Computed values

When O on C's site next to a vacancy of C in 3C-SiC [F-43m] (in its lowest form at each charge) is calculated with r²SCAN (remark: not checked against measurements), the lowest principal value of the elastic dipole tensor for q = +1, E_F = E_VBM (positive = expansive) is -25.6 eV, the intermediate principal value of the elastic dipole tensor (positive = expansive) for charge state +1, Fermi level at the VBM is -1.3 eV and the maximum eigenvalue of the elastic dipole tensor P_ij for q = +1 and E_F = E_VBM (positive = expansive) is 17.7 eV.

When a B atom occupying a Hf lattice site in monoclinic HfO2 [P21/c, No. 14] (lowest-energy configuration for each charge state) is calculated with HSE (remark: the supercell may bias an open shell's anisotropy; not checked against measurements), the P_min (q = 0), lowest principal value of the elastic dipole tensor P_ij (P > 0 for expansion) is -1.3 eV, the middle principal value of the elastic dipole tensor P_ij at q = 0 (positive = expands the crystal) is 3.1 eV and the maximum eigenvalue of the elastic dipole tensor P_ij for q = 0 (positive = expansive) is 4.5 eV.